DFT results

compound & method & remark & mean Born charge (Ge) [e] & mean Born charge (Se) [e] & mean Born charge (Te) [e] \\
\hline
a-Ge18Te34Se48 (at.%) & r2SCAN+rVV10 & a learned potential made the glass & 2.47 & -1.16 & 0.35 \\